Calculated properties

Bi1 In7 O12 (space group P1, #1), on the lattice of BiSb7O12 | HSE06+D3(BJ) | theoretical band gap 1.84 eV
Li3 Na3 Ni1 O6 Zn2 (space group P31m, #157) | MN15-L | largest spin moment on one atom 1.725 μB